Simulation summary

[scalar-relativistic r2SCAN] isolated In⁰–Cs⁰ atom pair, most stable electronic state found within the spin-unrestricted approach: net number of unpaired spins at a separation of 0.35 Å = 2, net number of unpaired spins at a separation of 0.4 Å = 2, net number of unpaired spins at a separation of 0.45 Å = 2, net number of unpaired spins at a separation of 0.5 Å = 2, net number of unpaired spins at a separation of 0.7 Å = 2, net number of unpaired spins at a separation of 0.9 Å = 2
[B2GP-PLYP-D3(BJ)//ωB97X-D3(BJ)] reaction HfI2(g) → HfI(g) + I(g) (remark: not checked against measurements; includes a large, rough spin-orbit shift; spin-contaminated): bond dissociation energy D_0 = 3.93 eV
[r2SCAN-D4/SMD//B3LYP-D4 with no outer waters] the aqueous equilibrium [SiO2(OH)2]²⁻ + HF ⇌ [SiO2F(OH)]²⁻ + H2O (remark: not checked against measurements, and ωB97M-V/SMD's mean absolute error on binding constants is 8.1 log units): base-10 logarithm of the equilibrium constant at 25 °C = 10.7
[rev-vdW-DF2//r2SCAN+rVV10] amorphous SiO2 with 4.1 OH/nm², reaction O-H* + HfCp(NMe2)3 → O-Hf(C5H5)(NMe2)2* + HNMe2 (HfCp(NMe2)3 = (cyclopentadienyl)tris(dimethylamido)hafnium) at a full inhibitor layer of acetic acid (bound by AcOH + OH* → C2H3O2* + H2O; 3.4 per nm²), less one molecule per cell,, 1.45 nm² of surface per supercell (remark: not checked against measurements; from a constrained structure, not a true saddle; one patch of a glass that a learned potential made; the slab has a lower form): ΔETS (vs. separated reactants) = -0.30 eV, energy barrier with respect to the adsorbed state = 0.49 eV, ΔETS = ETS(with inhibitor) − ETS(without inhibitor), best site on each surface = 1.16 eV
[RPBE//rev-vdW-DF2] Si-terminated TiSi(210) slab with CH3CH2CH adsorbed (bulk axes b < c < a) (remark: the same calculation in rev-vdW-DF2 missed its lab check): E_f (vs. CH4(g), H2(g)) = 2.72 eV
[ωB97M-V//ωB97X-D3(BJ)] electron-induced heterolysis of gas-phase Ir(SiH3) into the Ir anion and the SiH3 cation (remark: not checked against measurements): thermodynamic energy threshold E_thr at 0 K = 9.61 eV
[DFT-r2SCAN] NaCl (space group Fm-3m), cleavage on the (211) plane, with a stepped cut in a cell of 7.92 × 9.69 Å (remark: not checked against measurements): relaxed cleavage energy (sum over both faces, most stable structure found in r2SCAN) = 0.914 J/m²
[r2SCAN-D4//ωB97X-D3(BJ)] electron-impact fragmentation of RhF(CO)3 gas into the cation Rh(CO)3⁺ and the atomic anion F⁻ (remark: not checked against measurements): thermodynamic energy threshold E_thr at 0 K = 8.75 eV
[optB88-vdW//rev-vdW-DF2] reaction CO* → C* + O* on Si-terminated C49-TiSi2(021) (axes a < c < b) (remark: not checked against measurements): reaction energy with each species adsorbed separately = -1.78 eV
[scalar-relativistic LDA] isolated Ca⁰–Tc⁰ atom pair, lowest state found, E(AB) − E(A) − E(B) (remark: not checked against measurements): interaction energy at a separation of 0.6 Å = 860.6 eV, interaction energy at a separation of 0.7 Å = 513.5 eV, interaction energy at a separation of 0.8 Å = 301.1 eV, interaction energy at a separation of 0.9 Å = 178.6 eV, interaction energy at a separation of 1 Å = 109.3 eV, interaction energy at a separation of 1.1 Å = 67.74 eV
[DFT-r2SCAN] NiSi (space group Pnma), In migration by the interstitial mechanism, axes b < a < c (remark: not checked against measurements): energy barrier for migration parallel to [010] = 1.78 eV, activation energy for migration in three dimensions = 2.37 eV, formation energy of the highest transition state for In migration, referenced to bulk In = 5.62 eV
[optB88-vdW//rev-vdW-DF2] CO(ads) on tetragonal WSi2(112), Si termination, slab area 1.24 × 10⁻¹⁴ cm² per cell (remark: not checked against measurements; the surface itself rearranges; at best metastable in rev-vdW-DF2): ΔE_ads per adsorbate (mean, 8.0 nm^-2, negative = exothermic) = -0.78 eV, ΔE_ads per adsorbate (mean, 12.1 nm^-2, negative = exothermic) = -0.58 eV